| compound | system | functional | remark | result |
|---|---|---|---|---|
| gas-phase reaction HCl + Si(NH2)(OSiH3)3 → NH3 + SiCl(OSiH3)3 | second reactant: a molecular model of an amino group on oxide; surface modeled: silicon oxynitride | ωB97M-V//ωB97X-D3(BJ) | not checked against measurements | ΔH_rxn at 298 K -28.9 kJ mol⁻¹; ΔG_rxn (100 °C, 1 bar) -32.1 kJ mol⁻¹; ΔG_rxn (200 °C, 1 bar) -32.3 kJ mol⁻¹; ΔG_rxn (300 °C, 1 bar) -32.1 kJ mol⁻¹; ΔG_rxn (400 °C, 1 bar) -31.7 kJ mol⁻¹ |
| gas-phase reaction WCl5 + Si(NH2)3 → WCl4 + SiCl(NH2)3 | second reactant: a molecular model of a K centre, which is a threefold Si with an unpaired electron; surface modeled: silicon nitride | r2SCAN-D4//ωB97X-D3(BJ) | not checked against measurements; the pair has a much lower bound form, so the molecule may stay on the site instead; strong spin-orbit coupling is left out | ΔH_rxn at 298 K -216.5 kJ mol⁻¹ |
| gas-phase reaction Si(CH3)2(N(CH3)2)2 + Si(OH)(CH3)(OSiH3)2 → Si(CH3)(OSiH3)2(OSi(CH3)2(N(CH3)2)) + HN(CH3)2 | second reactant: a molecular model of a silanol beside a methyl; surface modeled: a low-k organosilicate | PW6B95-D3(BJ)//ωB97X-D3(BJ) | not checked against measurements | ΔH_rxn at 298 K -88.6 kJ mol⁻¹ |
| the gas-phase reaction Si(tBu)F3 → SiHF3 + Me2C=CH2 | - | ωB97M-V//PBE0-D3(BJ) | not checked against measurements | enthalpy of reaction at 298 K 120.0 kJ mol⁻¹; G(products) − G(reactants) at 298 K and 1 bar 68 kJ mol⁻¹; G(products) − G(reactants) at 500 K and 1 bar 32 kJ mol⁻¹; G(products) − G(reactants) at 700 K and 1 bar -4 kJ mol⁻¹ |
| gas-phase reaction GeH4 + H2S → GeH3(SH) + H2 | - | PBE0-D3(BJ) | not checked against measurements | enthalpy of reaction at 298 K -24.7 kJ mol⁻¹; ΔS(298 K, 1 bar) for the reaction -6 J/(mol K) |
| gas-phase ligand exchange ZnCl2 + SiH3N(CH3)2 → Zn(N(CH3)2)Cl + SiH3Cl | - | CCSD(T)//ωB97X-D3(BJ) | not checked against measurements | ΔH_rxn at 298 K 68.7 kJ mol⁻¹ |
| gas-phase reaction WMe6 + H2O → WMe5(OH) + CH4 | - | ωB97M-V//PBE0-D3(BJ) | not checked against measurements | enthalpy of reaction at 298 K -135.9 kJ mol⁻¹; G(products) − G(reactants) at 298 K and 1 bar -135 kJ mol⁻¹; G(products) − G(reactants) at 500 K and 1 bar -134 kJ mol⁻¹; G(products) − G(reactants) at 700 K and 1 bar -133 kJ mol⁻¹ |
| the gas-phase reaction cyclo[CH(SiI3)CHCHCHCH] → cyclo[CHCHCHCHCHI] + SiI2 | - | ωB97M-V//PBE0-D3(BJ) | not checked against measurements | enthalpy of reaction at 298 K 275.5 kJ mol⁻¹ |